When Cd2 Ga2 Se5 (P2_1) is calculated with r²SCAN+rVV10, the formation energy is -0.73 eV atom⁻¹.

When Bi3 In5 (I4/mcm) is calculated with r²SCAN+rVV10, the density ρ is 8.85 g/cm3, the formation energy ΔEcp relative to the most competing phases is 54 meV/atom, the E_coh per atom is 2.58 eV atom⁻¹ and the DOS(EF) is 0.49 per eV per atom.